Computed values

r2SCAN gives NaLi2AgI4 (I-42m) a volume of 36 Å³ per atom. PBEsol predicts that Al$_3$Ga$_2$Sb$_2$As$_3$ (#8) (under biaxial strain of +0.5% in the (001) plane) has a calculated smallest direct gap of 0.907 eV. RPA@r2SCAN predicts that ZrRuRhGa (#216) has a formation energy of -0.8 eV per atom. HSE06 gives Cs$_2$TlInO$_4$ (#10) a calculated band gap of 2.5 eV. r2SCAN gives AgCuZn2 (Pmmn) (on the lattice of PdCuZn2) a mean distance to the nearest neighbour of 2.571 Å and a mean distance from the Ag site to its 12 nearest neighbours of 2.667 Å. r2SCAN-L gives CdMgZnSSe2 (Cc) (-0.75% uniaxial strain along [010]) a calculated smallest direct gap of 1.965 eV. HSE06 predicts that KPS$_2$ (#164) has a calculated band gap of 0.9 eV. r2SCAN+SOC predicts that Hf$_2$TaV$_3$N$_6$ (#155) (at the lattice parameters of Hf$_2$TaNb$_3$N$_6$) has a calculated band gap of 0.0 eV. r2SCAN+rVV10 gives Sc$_2$GeSb$_2$Te$_7$ (#164) (under biaxial strain of +1% in the (0001) plane) an energy relative to the unstrained cell of 1.572 meV/atom and a mean in-plane stress, positive in tension of 0.810 GPa. PBEsol predicts that CaIrSn (P4/nmm) (at 3 GPa) has a volume of 22 Å³ per atom. SevenNet-l3i5 (machine-learned potential) predicts that BaCaOS (#186) has a volume of 27 Å³ per atom. PET-OMat-S (machine-learned potential) gives TlCu$_2$InCl$_6$ (#148) (under 2 GPa pressure) (remark: without LO-TO splitting) a highest zone-center phonon of 286 cm⁻¹. r2SCAN gives Ta$_2$VCu (#131) a volume of 16 Å³ per atom. r2SCAN predicts that In$_4$Sb$_3$P (#8) ([001] axis strained uniaxially by -1%) has a longest distance from Sb to its first shell of neighbours of 2.849 Å and a mean transverse strain of 0.289 %. r2SCAN gives Ta2MoIr (P4/mmm) (remark: doubtful: differences from other cells or methods may come from unequal k-meshes, smearings or other settings; without LO-TO splitting) a highest zone-center phonon of 240 cm⁻¹. PET-OMat-S (machine-learned potential) predicts that Ag$_2$Cu$_2$Al$_5$In$_3$ (#42) has a transverse speed of sound in a polycrystal of 1.983 km/s and an elastic Debye temperature of 246.0 K.